Calculated properties

DFT-r2SCAN predicts that the La-Sc-Ga compound La2ScGa (space group P2_1/m) has an average Bader volume per La atom of 29.1 Å³, an average Bader volume per Sc atom of 19.9 Å³ and an average Bader volume per Ga atom of 32.9 Å³.

DFT-r2SCAN gives the Pd-Cu-Al compound Pd2CuAl (space group I4/mmm) a spectral width of the indefinite-permittivity range of 0.00 eV and an absorptive part ε_2 of the interband dielectric function averaged from 800 to 2500 nm of 14.

DFT-r2SCAN gives the Y-Zr-Fe compound YZrFe10 (space group Pmmm) an electronic DOS at the Fermi energy of 0.57 per eV per atom.

DFT-r2SCAN predicts that the Ti-Cd compound Ti2Cd (space group I4/mmm) has a smallest titanium–titanium separation d_min of 2.81 Å and a smallest cadmium–cadmium separation d_min of 2.84 Å.

DFT-r2SCAN gives the Li-Mg-Rh compound LiMg3Rh2 (space group P-3m1) an average Bader volume per Li atom of 3.5 Å³, an average Bader volume per Mg atom of 6.3 Å³ and an average Bader volume per Rh atom of 35.2 Å³.

DFT-r2SCAN predicts that RbBa3BiO6 (rubidium barium bismuth oxide) (space group R-3c) has an energy spacing of the two uppermost valence bands of 0.00 eV.

DFT-r2SCAN gives the La-Pd-Al compound LaPd2Al3 (space group P6/mmm) a reflectance trough wavelength of 660 nm and a dip reflectivity R_dip of 51 %.

DFT-HSE06 gives Ce4PaO10 (cerium protactinium oxide) (space group I4/m) a maximum absolute local magnetic moment on Ce (atomic-sphere integration) of 0.47 Bohr magnetons.